DFT results

PBEsol on HSE06 geometries predicts that the beryllium–sulfur complex (Be_C–S_C) in cubic diamond (C) (charge -1, spin 1/2, about Cs symmetry, nucleus: C with 4 C at 1.54 to 1.56 Å, 2.96 Å from the atom with the most spin) has a carbon-13 contact hyperfine coupling of 28.8 MHz, a b(¹³C) (where A∥ = a + 2b) of 1.03 MHz and a Voronoi atomic spin population ρ of 0.012 electrons.
DD-PBE0 on HSE06 geometries gives a complex of a fluorine-on-carbon substitution and a vanadium-on-silicon substitution in 4H-SiC (4H polytype, charge -1, spin 3/2, on the hexagonal site of Si and the quasi-cubic site of C, about Cs symmetry, nucleus: C with 4 Si at 1.88 to 1.93 Å, 3.45 Å from the atom with the most spin, mean of 2 alike) a carbon-13 contact hyperfine coupling of 11.6 MHz, a b(¹³C) (where A∥ = a + 2b) of 1.45 MHz and a Voronoi atomic spin population ρ of 0.045 electrons.